With r²SCAN, we obtain for a Li(Ti) center in CsCl-type CoTi (1/16 substitution) a cell parameter a of 2.978 angstrom, an average bond length at the dopant site (8 nearest neighbors) of 2.641 angstrom and a per-atom volume change ΔV/V0 of -1.008 %. With HSE06+D3(BJ), we obtain for LuHCl in R-3m a computed Eg of 0.0 eV. Calculations on a sheet of IrNiSe4 in C2/m (2 layers) with r2SCAN+D3(BJ) yield a N(E) within ~0.2 eV of EF of 0.558 states/eV per atom. With GGA-PBEsol, we obtain for a neutral V(Y) center (16-fold site) in PtRh₂Y in C2/m (36-atom supercell, referenced to the pure elements) an E_form of 4.8 eV. Calculations on a neutral V(C) center (next to 3 Nb and 3 Ti) in TiNb₂Ta₂C₅ in R3m (40-atom supercell, referenced to the pure elements) with r2SCAN+rVV10+SOC (remark: doubtful: it includes the strain energy of another functional's geometry) yield an E_form of 0.9 eV. Calculations on a neutral Zr interstitial in Zr3N2 in R-3c (30-atom cell) with LAK yield a N(E) within ~0.4 eV of EF of 0.452 states/eV per atom. With HISS, we obtain for the (110) surface of V2RhPt3 in Pmm2 (4.4 Å film) a work function φ of 5.0 eV. With r²SCAN, we obtain for a neutral V(Sc) center in AlAu₄Sc₂Mg in R3̄m (32-atom supercell, referenced to the pure elements) an E_form of 2.7 eV. With LDA, we obtain for the (100) surface of Pd₂W in Immm (6.9 Å thick layer) a computed Eg of 0.0 eV. Calculations on AlCu₂Pt in I4̄m2 with mBEEF yield a N(E) within ~0.4 eV of EF of 0.330 states/eV per atom. With TM, we obtain for a neutral Sb(In) center (site 3 of 5) in Ga₂In₅As₂Sb₅ in R3m (42-atom supercell, referenced to the pure elements) (remark: doubtful: it includes the strain energy of another functional's geometry) an E_form of 1.4 eV. Calculations on ordered ZrSi₁.₂₅Ge₀.₇₅ in Cm with GGA-PBEsol yield a compression modulus of 129 GPa. Calculations on Ag₅La₄Ca in P4/mmm with PET-MAD-S 1.6 (machine-learned potential) yield a C44 of 15.98 GPa and a polycrystalline Poisson's ratio ν (Hill average) of 0.398. Calculations on a neutral V(S) center (next to 3 Hf) in PtHfS₄ in P3̄m1 (periodic cell with 24 atoms) with LDA (remark: doubtful) yield a total spin moment per cell of 0.400 Bohr magnetons and a maximum site-projected spin moment of 0.095 Bohr magnetons. With r2SCAN-L, we obtain for a Pb(Sb) center in Ni₃Sb in Pm3̄n (1/8 substitution) (remark: doubtful: it includes the strain energy of another functional's geometry) a substitution energy E_sub of 1.3 eV. With GGA-PBEsol, we obtain for Ge substituting for Si in Ti3SiN2 in P63/mmc (1 in 8) a N(E) within ~0.4 eV of EF of 0.394 states/eV per atom.